compound, space group, method, bulk modulus K [GPa]
TbMnSi2, Cmcm, r²SCAN, 122
SrSc4Pt5, R-3m, r²SCAN+rVV10, 88
zirconium tin carbide MAX phase, P6_3/mmc, r²SCAN, 137
tricopper silicide, P6_3/mmc, r²SCAN, 165
Sr3PdBi2, Pnma, r²SCAN, 36
ScTi9N9, P-1, r²SCAN, 259
Nb3Sb, Pm-3n, r²SCAN, 180
Zn3Al2Te6, R3, r²SCAN, 36